| Crystal | Symmetry | Case | Theory | Remark | Result |
|---|---|---|---|---|---|
| hexagonal AlHf4C2As | #187 | - | rMS-RPBEl | doubtful: it includes the strain energy of another functional's geometry | ΔH_f -0.87 eV/atom |
| orthorhombic CrLaC2 | #38 | 120° spiral magnetic order | AM05 | - | largest on-site spin moment 0.621 μ_B |
| B3Al5As3Bi5 | R3m | - | DFT-PBEsol | - | mean atomic volume 24.2 Å3/atom |
| ScMn2 | Fd-3m | on the lattice of ScOs2 | DFT-r2SCAN | - | D(E) averaged from about 0.2 eV below to about 0.2 eV above E_F 1.456 states/eV per atom; spin polarization near E_F -70.93 %; largest on-site spin moment 3.476 μ_B |
| rhombohedral ZnBa2SO6 | #166 | - | DFT-r2SCAN | - | ΔH_f -2.06 eV/atom |
| monoclinic ZnCa2Sb2 | #12 | (010) plane strained biaxially by +2%, remaining dimensions unchanged | MACE-MPA-0 (machine-learned potential) | - | strain energy per atom 5.621 meV/atom; average in-plane stress (tensile positive) 1.554 GPa |
| tetragonal AlNi12P3 | #123 | pressure: 12 GPa | MACE-MPA-0 (machine-learned potential) | - | mean atomic volume 10.3 Å3/atom |
| cubic Ag3SeH | #221 | - | PET-MAD-S 1.6 (machine-learned potential) | - | lowest Γ-point phonon frequency excluding acoustic modes (imaginary reported as negative) -41.35 cm⁻¹ |
| ScCuOSe | R-3m | - | DFT-PBEsol | - | calculated direct band gap 1.027 eV |
| ZrTiTa12W2 | Fm-3 | +1% uniaxial strain along [110] | DFT-PBEsol | - | mean atomic volume 17.9 Å3/atom |
| rhombohedral Zn2PbMg2Te5 | #160 | - | DFT-r2SCAN | - | ΔH_f -0.67 eV/atom |
| monoclinic C6H2Br4 | #14 | - | rVV10 | - | mean atomic volume 17.7 Å3/atom |
| orthorhombic NbPb2BiO6 | #38 | - | DFT-r2SCAN | - | ΔH_f -1.83 eV/atom |
| TaMnCoAl | F-43m | +1.6% biaxial strain in the (110) plane | DFT-r2SCAN | - | calculated direct band gap 0.434 eV |
| tetragonal InNiZr4 | #124 | pressure: 6 GPa | DFT-r2SCAN | - | lattice parameter along the a axis 6.630 Å; c lattice constant 5.419 Å; density 7.505 g/cm3; avg. NN distance r_NN 2.713 Å; mean In-site bond distance (CN = 10) 2.928 Å |
| trigonal ordered In0.25Al0.75P0.625As0.375 | #156 | - | DFT-r2SCAN | - | ΔH_f -0.59 eV/atom |
| PdSBr | C2/m | - | rev-vdW-DF2 | doubtful | CBM effective mass 0.59 m_0 |
| tetragonal IrCr5 | #123 | -2% (100) biaxial strain | PBEsol+DMFT | - | calculated VBM–CBM gap 0.00 eV |
| cubic AlPt7 | #225 | - | DFT-r2SCAN | - | D(E) averaged from about 0.2 eV below to about 0.2 eV above E_F 1.111 states/eV per atom |
| orthorhombic SiSe2 (silicon diselenide) | #72 | - | N12 | - | hole conductivity effective mass (directional harmonic mean) 1.613 m_0 |
| tetragonal Ni9PtPd2 | #123 | - | PBEsol+DMFT | - | largest long-lived d-shell local moment in the paramagnetic state 0.432 μ_B; instantaneous d-shell moment (maximum over sites) 1.056 μ_B; quasiparticle mass renormalisation 2.364 |
| cubic MgLi3 | #225 | - | WC | - | mean atomic volume 20.2 Å3/atom |
| Co4Pt3Ni | Immm | - | DFT-PBEsol | - | calculated VBM–CBM gap 0.00 eV |
| orthorhombic ordered Mg0.25Cd0.25Hg0.5Se | #42 | - | DFT-PBEsol | - | mean atomic volume 28.1 Å3/atom |